Calculated properties

compound, symmetry, functional, result
Pd2ZnIn4, R-3m, r2SCAN, Bader volume averaged over Pd sites 21.7 Å3; Bader volume averaged over Zn sites 17.4 Å3; Bader volume averaged over In sites 22.2 Å3
hexagonal Ca₅La, P6̄m2, r2SCAN, Bader volume averaged over Ca sites 33.1 Å3; Bader volume averaged over La sites 70.0 Å3
orthorhombic CeCuRbSe₃, Cmcm, r2SCAN+rVV10, Bader volume averaged over Rb sites 27.5 Å3; Bader volume averaged over Ce sites 19.1 Å3; Bader volume averaged over Cu sites 14.8 Å3; Bader volume averaged over Se sites 34.6 Å3
tetragonal PdPt₄Sc₅, P4/mmm, r2SCAN, Bader volume averaged over Sc sites 10.2 Å3; Bader volume averaged over Pd sites 24.3 Å3; Bader volume averaged over Pt sites 25.5 Å3
monoclinic Ac₂Cs₃LaS₆, C2/m, r2SCAN+rVV10, Bader volume averaged over Cs sites 38.7 Å3; Bader volume averaged over La sites 21.9 Å3; Bader volume averaged over Ac sites 25.4 Å3; Bader volume averaged over S sites 36.2 Å3
monoclinic AsBiNa₂Se₄, P2/m, r2SCAN+rVV10, Bader volume averaged over Na sites 9.6 Å3; Bader volume averaged over Bi sites 22.8 Å3; Bader volume averaged over As sites 18.1 Å3; Bader volume averaged over Se sites 34.2 Å3
hexagonal Mg₂Ge (magnesium germanide), P6̄2m, r2SCAN, Bader volume averaged over Mg sites 7.2 Å3; Bader volume averaged over Ge sites 45.3 Å3
C5H8AgBrN2, C2/m, r2SCAN+rVV10, Bader volume averaged over Ag sites 24.2 Å3; Bader volume averaged over C sites 9.6 Å3; Bader volume averaged over N sites 10.5 Å3; Bader volume averaged over H sites 6.5 Å3; Bader volume averaged over Br sites 38.4 Å3